DFT results

r2SCAN gives LiCa2NS (P4/mmm) a nearest neighbours (Li–N) of 1.95 Å, a nearest neighbours (Ca–N) of 2.37 Å and a nearest neighbours (Ca–S) of 3.07 Å.

r2SCAN+rVV10 gives Ga₂Te₂S (Cc) a nearest neighbours (Ga–S) of 2.36 Å and a nearest neighbours (Ga–Te) of 2.54 Å.

r2SCAN predicts that PbCuO₂Cl (Cmcm) has a nearest neighbours (Cu–O) of 1.82 Å, a nearest neighbours (Pb–O) of 2.55 Å and a nearest neighbours (Pb–Cl) of 3.05 Å.

r2SCAN predicts that LaRh₃Pd₂ (P6/mmm) has a nearest neighbours (Rh–Rh) of 2.65 Å, a nearest neighbours (Rh–Pd) of 2.66 Å and a nearest neighbours (La–Pd) of 3.06 Å.

r2SCAN predicts that La₅AuZn₄ (P4/mmm) has a nearest neighbours (La–Zn) of 3.22 Å and a nearest neighbours (La–Au) of 3.26 Å.

r2SCAN gives RbAu₅ (P6/mmm) a nearest neighbours (Au–Au) of 2.80 Å and a nearest neighbours (Rb–Au) of 3.37 Å.

r2SCAN gives Pd5AuP (P4/mmm) a nearest neighbours (Pd–P) of 2.41 Å and a nearest neighbours (Pd–Au) of 2.78 Å.

r2SCAN+rVV10 gives CsZnIn2Cl5 (I4/mcm) a nearest neighbours (Zn–Cl) of 2.27 Å, a nearest neighbours (In–Cl) of 3.12 Å and a nearest neighbours (Cs–Cl) of 3.52 Å.

r2SCAN+U predicts that Cs₂K₄Fe₂O₅ (C2/m) has a nearest neighbours (Fe–O) of 1.86 Å, a nearest neighbours (K–O) of 2.63 Å and a nearest neighbours (Cs–O) of 3.14 Å.

r2SCAN gives K₂MgPu₃O₁₂ (P1̄) a nearest neighbours (Pu–O) of 1.84 Å, a nearest neighbours (Mg–O) of 2.04 Å and a nearest neighbours (K–O) of 2.83 Å.

r2SCAN predicts that LaAuSi₃ (P2/m) has a nearest neighbours (Si–Si) of 2.35 Å, a nearest neighbours (Au–Si) of 2.45 Å and a nearest neighbours (La–Si) of 3.09 Å.

r2SCAN+rVV10 predicts that C₁₂H₁₁Br₂CuN₃ (P2₁) has a nearest neighbours (C–H) of 1.08 Å, a nearest neighbours (C–N) of 1.29 Å, a nearest neighbours (C–C) of 1.38 Å, a nearest neighbours (C–Br) of 1.89 Å, a nearest neighbours (Cu–N) of 1.96 Å and a nearest neighbours (Cu–Br) of 2.48 Å.